We ran DFT (PBEsol) on a neutral vacancy on the Tl sublattice in CaTl3 (space group Pm-3m, no. 221) (32-atom cell, Ca-rich) (remark: doubtful) and found that its formation enthalpy is 0.44 eV.